First-principles data

Task: estimate the HSE06 result for the H_i–Sr_Hf pair in baddeleyite-type HfO2 (charge 0, spin 1/2, about C1 symmetry, nucleus: Hf with 7 O at 2.04 to 2.23 Å, 3.06 Å from the atom with the most spin) (remark: this charge is never the stable one; the isotropic part lacks core polarization).
Answer: ¹⁷⁷Hf isotropic hyperfine parameter a_iso -6.93 MHz and ¹⁷⁷Hf dipolar HFC A_dip (A∥ = A_iso + 2A_dip) -0.31 MHz

Task: estimate the DD-PBE0 on HSE06 geometries result for the Vac_O–Sr_Hf pair in ordered Hf0.5Zr0.5O2 (space group Pc, monoclinic) (polar orthorhombic phase, Hf and Zr in alternate (001) planes, charge -1, spin 1/2, on the O site with 2 Hf and 1 Zr at a mean 2.11 Å, about C1 symmetry, nucleus: Hf with 6 O at 2.03 to 2.22 Å, 3.59 Å from the atom with the most spin) (remark: the isotropic part lacks core polarization).
Answer: ¹⁷⁷Hf isotropic hyperfine parameter a_iso 69.4 MHz and ¹⁷⁷Hf dipolar HFC A_dip (A∥ = A_iso + 2A_dip) 9.21 MHz